Relaxed structures from a DFT study of Cu(P(CH3)3)Cp adsorbed on Al-terminated θ-CuAl2(001) precovered with 3.3 (Cp) per nm²

They can include metastable forms and reference structures, such as a clean host or a free molecule. Learned potentials proposed many of the starting structures, and made any amorphous part.

A slab (Al80C30Cu30H30), relaxed in rev-vdW-DF2 with the first 60 atoms held:
170
Lattice="13.5152 0 0 0 13.5152 0 0 0 30" pbc="T T F"
Al 2.275 0.068 6
Al 5.474 0.428 6
Al 13.447 2.275 6
Al 3.131 2.635 6
Al 7.681 2.771 6
Al 10.88 3.131 6
Al 5.338 4.978 6
Al 8.537 5.338 6
Al 13.087 5.474 6
Al 2.771 5.834 6
Al 10.744 7.681 6
Al 0.428 8.041 6
Al 4.978 8.177 6
Al 8.177 8.537 6
Al 2.635 10.384 6
Al 5.834 10.744 6
Al 10.384 10.88 6
Al 0.068 11.24 6
Al 8.041 13.087 6
Al 11.24 13.447 6
Cu 0 0 7.218
Cu 9.461 1.352 7.218
Cu 5.406 2.703 7.218
Cu 1.352 4.055 7.218
Cu 10.812 5.406 7.218
Cu 6.758 6.758 7.218
Cu 2.703 8.109 7.218
Cu 12.164 9.461 7.218
Cu 8.109 10.812 7.218
Cu 4.055 12.164 7.218
Al 3.987 0.924 8.435
Al 7.186 1.284 8.435
Al 11.736 1.419 8.435
Al 1.419 1.779 8.435
Al 9.393 3.627 8.435
Al 12.591 3.987 8.435
Al 3.627 4.122 8.435
Al 6.826 4.482 8.435
Al 1.284 6.33 8.435
Al 4.482 6.69 8.435
Al 9.033 6.826 8.435
Al 12.232 7.186 8.435
Al 6.69 9.033 8.435
Al 9.889 9.393 8.435
Al 0.924 9.529 8.435
Al 4.122 9.889 8.435
Al 12.096 11.736 8.435
Al 1.779 12.096 8.435
Al 6.33 12.232 8.435
Al 9.529 12.591 8.435
Cu 0 0 9.653
Cu 9.461 1.352 9.653
Cu 5.406 2.703 9.653
Cu 1.352 4.055 9.653
Cu 10.812 5.406 9.653
Cu 6.758 6.758 9.653
Cu 2.703 8.109 9.653
Cu 12.164 9.461 9.653
Cu 8.109 10.812 9.653
Cu 4.055 12.164 9.653
Al 2.299 0.072 10.795
Al 13.453 2.249 10.823
Al 7.664 2.779 10.778
Al 10.911 3.102 10.822
Al 5.334 4.974 10.773
Al 13.11 5.455 10.843
Al 2.791 5.815 10.841
Al 10.688 7.668 10.76
Al 0.436 8.004 10.762
Al 5.829 10.734 10.825
Al 0.145 11.199 10.848
Al 5.457 0.427 10.942
Al 3.136 2.621 10.857
Al 8.546 5.311 10.856
Al 4.997 8.204 10.867
Al 8.115 8.553 10.886
Al 2.677 10.343 10.944
Al 10.396 10.914 10.903
Al 7.977 13.106 10.862
Al 11.244 13.477 10.959
Cu 9.438 1.412 12.098
Cu 1.376 4.035 12.114
Cu 10.845 5.34 12.101
Cu 12.177 9.412 12.084
Cu 4.069 12.147 12.075
Cu 0.002 13.479 12.148
Cu 5.333 2.67 12.158
Cu 6.845 6.781 12.159
Cu 2.733 8.054 12.157
Cu 8.101 10.774 12.167
Al 12.593 3.771 13.048
Al 6.828 4.466 13.017
Al 4.556 6.549 13.026
Al 12.296 7.079 13.033
Al 9.862 9.101 12.988
Al 1.529 1.709 13.065
Al 9.43 12.634 13.104
Al 12.271 11.62 13.185
Al 1.881 12.222 13.214
Al 7.319 1.743 13.323
Al 9.497 3.645 13.3
Al 3.558 4.023 13.349
Al 1.38 6.182 13.312
Al 0.765 8.96 13.321
Al 4.131 9.875 13.33
Al 6.239 11.976 13.288
Al 4.061 0.826 13.405
Al 11.682 1.32 13.397
Al 9.117 6.571 13.351
Al 6.723 8.993 13.488
C 1.938 11.113 14.941
C 10.323 12.703 14.921
C 6.192 13.126 14.982
C 7.145 0.822 15.145
C 0.94 9.954 15.112
C 11.515 11.737 15.109
C 10.981 0.56 15.198
H 8.306 8.208 15.194
C 3.283 10.415 15.2
C 4.814 0.252 15.26
H 8.168 0.553 15.445
H 13.432 10.217 15.397
H 11.231 10.703 15.366
H 10.276 1.332 15.543
C 3.206 4.163 15.516
C 9.437 4.166 15.48
C 9.003 5.569 15.504
C 7.37 8.711 15.474
C 2.6 5.479 15.596
H 7.957 5.867 15.593
H 3.139 6.425 15.605
H 4.099 11.041 15.586
H 4.046 13.07 15.631
H 8.739 3.348 15.677
H 1.758 11.867 15.744
H 9.573 12.491 15.717
C 2.151 3.225 15.819
H 4.256 3.988 15.77
C 1.229 5.312 15.838
H 8.216 10.784 15.812
H 6.414 12.404 15.797
H 2.278 2.148 15.917
C 0.957 3.917 15.968
C 10.777 4.153 15.967
H 0.517 6.119 15.987
C 10.095 6.326 15.997
C 1.625 8.973 15.963
C 2.963 9.227 15.991
C 12.09 0.245 16.118
C 6.433 1.712 16.094
H 11.369 3.253 16.119
H 6.088 6.944 16.124
C 7.525 10.007 16.135
C 12.398 12.438 16.068
C 5.12 1.379 16.162
H 13.499 3.473 16.158
C 11.184 5.466 16.23
H 10.088 7.402 16.174
C 6.416 7.97 16.303
H 1.129 8.129 16.444
H 3.718 8.62 16.485
H 6.896 2.549 16.622
H 12.159 5.772 16.598
H 13.219 11.971 16.611
H 12.631 0.988 16.71
H 4.377 1.89 16.774
C 6.678 10.054 17.219
C 6.004 8.788 17.33
H 6.543 10.899 17.894
H 5.282 8.532 18.105
